Computed values

Crystal; Case; Functional; Remark; Result
Sn-substituted InGaZnO4 (R3m, 11.1% of the Ga sublattice, 1.4×10²¹ cm⁻³); crystal with Ga and Zn in separate layers, periodic array of neutral dopants, at the undoped r2SCAN lattice, no spin-orbit coupling; LAK on r2SCAN geometries; not checked against measurements; Fermi level relative to the conduction band minimum 1.266 eV
Ce-substituted InGaZnO4 (R3m, 25% of the Ga sublattice, 3.1×10²¹ cm⁻³); crystal with Ga and Zn in separate layers, periodic array of neutral dopants, at the undoped r2SCAN lattice, no spin-orbit coupling; TASK on r2SCAN geometries; "not checked against measurements; dopant states pin the Fermi level, so the carrier count is an estimate"; "E_F relative to the CB edge (undoped host, rigid bands, equal number of added electrons) 0.662 eV; rigid-band DOS at E_F of the host at the same n-type carrier concentration 1.1e+21 per eV per cm³"
GaAs:Sn (F-43m, N_Sn = 8.1×10²⁰ cm⁻³, 3.7% of Ga sites); periodic array of neutral dopants, at the undoped r2SCAN lattice, no spin-orbit coupling; DFT-r2SCAN; "not checked against measurements; the sampled k-points may miss some valleys"; Fermi level relative to the conduction band minimum 0.772 eV
heavily Sb-doped Si3Ge (P-4m2) with 2.08% substitution on the Ge sublattice (2.5×10²⁰ cm⁻³); ordered alloy, periodic array of neutral dopants, at the undoped r2SCAN lattice, no spin-orbit coupling; LAK on r2SCAN geometries; not checked against measurements; "E_F relative to the CB edge (undoped host, rigid bands, equal number of added electrons) 0.226 eV; rigid-band DOS at E_F of the host at the same n-type carrier concentration 2.7e+21 per eV per cm³"